First-principles data

WTa$_{3}$C$_{3}$ in P4/nmm, no. 129, element: C, temperature: 1600, vacancies: 2 / PET-MAD, by classical dynamics (remark: an upper limit) / log10 of the C tracer diffusion coefficient (or its upper bound) at 1600 K with 2% C vacancies, from MD with a universal interatomic potential: -8.03 cm²/s